First-principles data

| Formula | Symmetry | System | Method | Remark | Work function [eV] |
|---|---|---|---|---|---|
| orthorhombic Pt₂B(010) surface | #58 | 5.6 Å slab | r²SCAN+SOC | - | 5.09 |
| orthorhombic ordered Sr₀.₅Ca₀.₅Ga(010) surface | #38 | 8.5 Å slab | DFT-PBEsol | - | 2.80 |
| tetragonal Y₃ScAg₂(101) surface | #123 | 13.6 Å slab | DFT-PBEsol | - | 3.44 |
| orthorhombic TiIrGe(001) surface | #62 | 3.7 Å slab | DFT-PBEsol | - | 3.67 |
| monoclinic La₂Ni₃Si₂(100) surface | #12 | 9.5 Å slab | r²SCAN+rVV10 | - | 2.45 |
| tetragonal TaRu₅Si₄(101) surface | #123 | 5.7 Å slab | SG4 | - | 4.66 |
| rhombohedral Ni₂AuSn₄(101̄1) surface | #166 | 3.6 Å slab | DFT-PBEsol | - | 4.26 |
| Mg8ScPt6 | R-3 | (0001) surface, 10.8 Å film | optB88-vdW | - | 3.47 |
| rhombohedral Rh₄Cu(101̄1) surface | #166 | 6.9 Å slab | DFT-PBEsol | - | 4.82 |
| orthorhombic Rh₂Sn(001) surface | #62 | 16.0 Å slab | DFT (r2SCAN) | - | 4.58 |
| Pt₂Pd₂Sn | - | (100)-oriented film, t_film ≈ 9 Å, surface ∥ parent {100}_tet, Cu replacing the outermost Pd | hybrid DFT (HSE06) | - | 4.77 |
| tetragonal BaZn₂AlGe(100) surface | #107 | 8.9 Å slab | hybrid DFT (HSE06) | - | 3.37 |
| ScZr₈ | - | (101̄0)-oriented film, ~7 Å thick ({11-20} of the parent hexagonal lattice), outermost Zr replaced by Ta | hybrid DFT (HSE06) | - | 4.59 |
| tetragonal ScZrRuIn(110) surface | #99 | 11.4 Å slab | DFT (r2SCAN) | - | 4.16 |
| monoclinic Ca₂La₃Ir₂(110) surface | #12 | 7.5 Å slab | DFT-PBEsol | - | 2.91 |
| tetragonal AuAl₈(001) surface | #139 | 8.0 Å slab | MGGAC | - | 4.59 |
| rhombohedral AuSn₂Sb(112̄0) surface | #166 | 6.3 Å slab | DFT (r2SCAN) | - | 4.34 |
| orthorhombic TaMn₂B₄(010) surface | #71 | 4.7 Å slab | hybrid DFT (HSE06) | doubtful | 4.87 |
| Sr2Ag2Ge | - | (010) film, about 12 Å thick (on the ordered crystal's own axes), with Cd for the outermost Ag | DFT (r2SCAN) | - | 2.96 |
| monoclinic CoCr₂Se₄(110) surface | #12 | 6.8 Å slab | r²SCAN+rVV10 | - | 5.14 |
| CaNi2In2 | I4/mmm | (100) surface, 4.3 Å film | hybrid DFT (HSE06) | - | 3.40 |
| Zr3TaSe8 | - | P substituting for Se (site 4 of 4) in a sheet, 4.17% P | DFT (LDA) | - | 5.35 |
| tetragonal TiNiAl₂(110) surface | #123 | 10.0 Å slab | DFT (r2SCAN) | - | 4.47 |
| LaAu2ZnGa | I-4m2 | (100) surface, 6.5 Å film | DFT (r2SCAN) | - | 3.88 |